Calculated properties

rock-salt ZrC [Fm-3m] was studied in PBE+SOC, where its density of states at the Fermi level equals 0.141 states/eV per atom. Within r²SCAN, Ti2CN [Cmmm] (shear strain of +3.6% between the [001] and [100] directions) is found to have a mean distance to the nearest neighbour of 2.126 Å, a shortest distance from N to its first shell of neighbours of 2.129 Å and a longest distance from N to its first shell of neighbours of 2.173 Å. Within LDA (VWN), Hf2Ti5N7 [C2/m] (C2/m order with 52% unlike pairs) is found to have a theoretical band gap of 0.00 eV. Within GGA-PBE, the niobium ruthenium carbide NbRuC [P-62m] is found to have a density of states within about 0.2 eV of the Fermi level of 0.581 states/eV per atom. Within WC, orthorhombic PbCsBr3 (+2.4% (001) biaxial strain) is found to have a theoretical smallest direct gap of 2.824 eV. Within GGA-PBEsol, the tantalum selenide Ta2Se3 [P21/m] (remark: doubtful: it includes the strain energy of another functional's geometry) is found to have a formation energy of -0.77 eV/atom. Within MACE-MPA-0 (machine-learned potential), the calcium lanthanum aluminum oxide CaLaAlO4 [I4mm] is found to have a lowest optical phonon at the zone centre (negative if imaginary) of 126.8 cm⁻¹. Within GGA-PBEsol, the barium strontium titanium oxide BaSrTi2O6 [Cm] (+1% (001) biaxial strain) is found to have a longest distance from Sr to its first shell of neighbours of 2.991 Å and a strain normal to the (001) plane of -0.974 %.